Crystal; Space group; Case; Theory; Remark; Result; experimental value
CrAu5; No. 12; -; r²SCAN; -; energy of formation -0.06 eV per atom; -
Ba3IrO5; No. 100; -; r²SCAN; the magnetic order is undecided; "largest atomic moment 1.14 μB; magnetisation 0.00 T; lead of parallel spins over the best other order 0.0 meV per magnetic atom"; -
Y2ZnNiSe5; P1; -; r2SCAN+rVV10; -; "largest atomic moment 1.35 μB; magnetisation 0.01 T; size of the spin polarisation at Fermi level 58 %"; -
SbAsS3; No. 14; -; r²SCAN; -; "shear modulus 9 GPa; Young's modulus 21 GPa"; -
NiTi7N8; No. 225; double counting: fixed, bands: pbesol, kelvin: 600; PBEsol+DMFT at 600 K with a fixed double counting, paramagnetic; -; "paramagnet's gap by DMFT 0.0 eV; mass enhancement by DMFT 2.32; electronic heat capacity coefficient γ by DMFT, per formula unit 86.3 mJ/(mol K²); paramagnet's largest lasting local moment along one axis by DMFT 1.19 μB; largest instantaneous local moment along one axis by DMFT 1.43 μB"; -
Ba3SrO3; No. 2; -; r²SCAN; -; net moment 0.00 μB per atom; -
TiRu2O6; No. 136; -; r2SCAN+U; -; "density 6.04 g/cm³; energy above competing phases 39 meV/atom"; -
BaFeTe3; Amm2; -; r²SCAN; -; energy of formation -0.59 eV per atom; -
SmAgUO5; No. 2; -; r²SCAN; -; "density 8.02 g/cm³; energy above competing phases 40 meV/atom"; -
Zn4Be3Se7; No. 146; -; r2SCAN+rVV10; -; volume 20.0 Å³ per atom; -
CoSi(BO3)2; No. 148; -; r2SCAN+U; -; "shear modulus 110 GPa; Young's modulus 279 GPa"; -
Ga8As7N; No. 216; (110) surface plane; r²SCAN; -; surface energy 0.58 J/m²; -
In2TaO5; No. 13; -; r²SCAN; -; net moment 0.00 μB per atom; -
MgIrO4; No. 30; -; HSE; -; calculated least direct gap 0.90 eV; -
alpha-molybdenum disilicide; -; -; r²SCAN; -; "shear modulus 196 GPa; Young's modulus 454 GPa"; shear modulus 164.8 GPa (tetragonal, sample density 5.991 g/cm3, about 96% dense), Young's modulus 407 GPa
CoPd5Pb2Bi2Se4; No. 1; -; r²SCAN; -; energy of formation -0.36 eV per atom; -
La4NiSb5; Pmm2; -; r2SCAN+rVV10; -; net moment 0.00 μB per atom; -
Fe2VGa; Fm-3m; (331) surface; r²SCAN; -; surface energy 2.36 J/m²; -
Rb4K2CdP2Te; No. 166; -; r²SCAN; -; energy of formation -0.68 eV per atom; -
NiFeHfO5; No. 2; -; r2SCAN+U; -; calculated least direct gap 0.24 eV; -
cubic iron diselenide; -; -; r²SCAN; -; bulk modulus 124 GPa; FeSe2 (marcasite type (ferroselite), Pnnm): bulk modulus 121.6 GPa (single crystal, 298 K, second-order Birch-Murnaghan fit to 46 GPa, X-ray diffraction under pressure)
CrNb6O7; No. 148; -; r²SCAN; -; net moment 0.00 μB per atom; -
Mg2Ti(CN2)N2; I-4m2; -; r2SCAN+rVV10; -; energy of formation -1.05 eV per atom; -
MgVN2; No. 166; -; GGA-PBEsol; -; "density 4.76 g/cm³; energy above competing phases 27 meV/atom; states at Fermi level 0.57 per eV per atom"; -